Calculated properties

When F(O)-Mg(Al) in rhombohedral perovskite lanthanum aluminum oxide (ground-state structure at each charge state q) is calculated with HSE06 hybrid DFT (remark: rough, as the host's stress is far from linear; the supercell may bias an open shell's anisotropy; not checked against measurements), the thermodynamic transition level ε(+1/0) relative to the valence band maximum at a hydrostatic volumetric strain of -1.5% is 0.205 eV, the thermodynamic transition level ε(+1/0) relative to the valence band maximum at a hydrostatic volumetric strain of +1.5% is 0.237 eV, the thermodynamic transition level ε(+1/0) relative to the valence band maximum under +2% biaxial strain in the (001) plane is 0.242 eV, the (+1/0) charge transition level above the VBM at -1% strain under uniaxial stress along [100], most favorable defect orientation is 0.111 eV and the (+1/0) charge transition level above the VBM at +1% strain under uniaxial stress along [100], most favorable defect orientation is 0.175 eV.
We ran r²SCAN+rVV10 on a lone Al adatom on an Pd-doped Al(111) surface (1/4 of top-layer sites substituted) (remark: the added element's arrangement is assumed) and found that its nearest-neighbour distance to Pd at the preferred adsorption site is 2.44 Å, its height above the topmost atom of the clean surface at the most stable adsorption site is 1.40 Å and its adatom spin moment magnitude (Hirshfeld) at the preferred adsorption site is 0.00 μ_B.
When a surface As atom (bonded to 3 Ga, and to W of the adsorbate; 0.2 Å below the adsorbate-free surface's top heavy atom) beside intact adsorbed WF6 on bare GaAs(110) surface (coverage 0.74 × 10¹⁴ cm⁻²) is calculated with HSE06 ΔSCF on r²SCAN+rVV10 geometries (remark: its lab check passed, but had no case like this), the As 3d5/2 chemical shift referenced to the substrate's own As 3d5/2 line is 0.27 eV.
We ran r²SCAN on HSE06 geometries on F on O's site next to Hf on Al's site in alpha-Al2O3 (R-3c) (charge +1, spin 1/2, about C1 symmetry, nucleus: F with 2 Al at 1.77 to 1.96 Å and 1 Hf at 2.10 Å, part of the defect, 2.1 Å from the atom with the most spin) (remark: in a test radical the isotropic part was over 25% off the all-electron value) and found that its Fermi contact hyperfine constant for ¹⁹F is 395 MHz and its anisotropic hf coupling A_aniso of ¹⁹F (A∥ = A_iso + 2A_aniso) is 83.7 MHz.